Calculated properties

Task: estimate the transition-state theory on optB88-vdW//r²SCAN+rVV10 result for the reaction [C2H3O2]* + Ta(NMe2)5 → NMe2* + [C2H3O2]Ta(NMe2)4* (Ta(NMe2)5 = pentakis(dimethylamido)tantalum) at a full inhibitor layer of acetic acid (bound by AcOH → C2H3O2* + ½ H2; 7.6 per nm²) on Ru(0001) (clean surface) (supercell area 1.57 nm², p_gas = 10 Pa) (remark: not checked against measurements; a surface atom is drawn up, over an unknown barrier; from a constrained structure, not a true saddle; with estimated vibrations).
Answer: log10 of the rate constant of the reaction from the adsorbed state in s⁻¹ (250 °C) -55.6

Task: estimate the transition-state theory on optB88-vdW//r²SCAN+rVV10 result for the reaction [C5H9O2]* + MoO2Cl2 → Cl* + [C5H9O2]MoO2Cl at a full inhibitor layer of pivalic acid (bound by tBuCOOH + OH* → C5H9O2* + H2O; 3.6 per nm²), less one molecule per cell, on non-crystalline Al2O3 with 7.2 surface OH groups per square nanometer (supercell area 1.11 nm², p_gas = 10 Pa) (remark: not checked against measurements; from a constrained structure, not a true saddle; one patch of a glass that a learned potential made; the products lie above the transition state; the slab has a lower form; with estimated vibrations).
Answer: log10 of the rate constant of the reaction from the adsorbed state in s⁻¹ (400 °C) -1.8

Task: estimate the transition-state theory on HSE06-D3(BJ)//r²SCAN+rVV10 result for the reaction N-H* + Ru(PhEt)(Et-chd) → N-Ru(Et-chd)(PhEt·H)* (Ru(PhEt)(Et-chd) = (1-ethyl-1,4-cyclohexadiene)(ethylbenzene)ruthenium) at a full inhibitor layer of acetylacetone (enol) (bound by Hacac + NH2* → C5H7O2* + NH3; 3.4 per nm²), less one molecule per cell, on a-Si3N4 surface bearing 4.3 NH2 groups and 4.3 NH groups per nm² (supercell area 1.16 nm², p_gas = 10 Pa) (remark: not checked against measurements; a higher saddle may lie on the way; its edge-sharing tetrahedra may be unusually reactive; one patch of a glass that a learned potential made; the slab has a lower form; with estimated vibrations).
Answer: log10 of the rate constant of the reaction from the adsorbed state in s⁻¹ (250 °C) -16.4

Task: estimate the transition-state theory on rev-vdW-DF2//r²SCAN+rVV10 result for the reaction [C6H5S]* + Ru(tmm)(CO)3 → [C6H5S]Ru(tmm)(CO)2* + CO (Ru(tmm)(CO)3 = tricarbonyl(trimethylenemethane)ruthenium) at a full inhibitor layer of benzenethiol (bound by PhSH → C6H5S* + ½ H2; 5.4 per nm²) on bare Cu(111) (1.48 nm² cell, gas at 10 Pa) (remark: not checked against measurements; from a constrained structure, not a true saddle; with estimated vibrations).
Answer: log10 of the rate constant of the reaction from the adsorbed state in s⁻¹ (250 °C) -79.8

Task: estimate the transition-state theory on optB88-vdW//r²SCAN+rVV10 result for the reaction Hf(NMe2)4 → HfC8H24N4(H2)* (in which the surface's O-H bond parts, with what it took from the surface in brackets; Hf(NMe2)4 = tetrakis(dimethylamido)hafnium) at a full inhibitor layer of (dimethylamino)trimethylsilane (bound by SiMe3(NMe2) + H* → SiC3H9* + C2H7N; 2.7 per nm²) on amorphous WO3 with 4.1 OH per nm² (a model of tungsten's native oxide) (1.46 nm² cell, gas at 10 Pa) (remark: not checked against measurements; a higher saddle may lie on the way; from a constrained structure, not a true saddle; one patch of a glass that a learned potential made; with estimated vibrations).
Answer: log10 of the rate constant of the reaction from the adsorbed state in s⁻¹ (250 °C) -21.3

Q: What does transition-state theory on optB88-vdW//r²SCAN+rVV10 give for the reaction [C4H4N]* + Hf(NMe2)4 → NMe2* + [C4H4N]Hf(NMe2)3 (Hf(NMe2)4 = tetrakis(dimethylamido)hafnium) at a full inhibitor layer of pyrrole (bound by pyrrole + OH* → C4H4N* + H2O; 3.3 per nm²), less one molecule per cell, on amorphous HfO2 with 6.7 OH per nm² (1.19 nm² cell, gas at 10 Pa) (remark: not checked against measurements; from a constrained structure, not a true saddle; one patch of a glass that a learned potential made; the products lie above the transition state; with estimated vibrations)?
A: The log10 of the rate constant of the reaction from the adsorbed state in s⁻¹ (250 °C) is -0.6.

Q: What does transition-state theory on rev-vdW-DF2//r²SCAN+rVV10 give for the reaction [C4H11OSi]* + Hf(NMe2)4 → NMe2* + [C4H11OSi]Hf(NMe2)3* (Hf(NMe2)4 = tetrakis(dimethylamido)hafnium) at a full inhibitor layer of methoxytrimethylsilane (bound by SiMe3(OMe) → SiC4H11O* + ½ H2; 2.7 per nm²) on W(110) (clean surface) (supercell area 1.48 nm², p_gas = 10 Pa) (remark: not checked against measurements; an unconfirmed saddle; with estimated vibrations)?
A: The log10 of the rate constant of the reaction from the adsorbed state in s⁻¹ (250 °C) is -9.3.

Task: estimate the transition-state theory on optB88-vdW//r²SCAN+rVV10 result for the reaction HfCp(OMe)3 → Hf(C5H5)(OMe)2* + OMe* (HfCp(OMe)3 = (cyclopentadienyl)trimethoxohafnium) on Mo(110) (clean surface) (supercell area 1.12 nm², p_gas = 10 Pa) (remark: r2SCAN+rVV10 missed its lab check on sticking probabilities; with estimated vibrations).
Answer: log10 of the rate constant of the reaction from the adsorbed state in s⁻¹ (250 °C) 8.6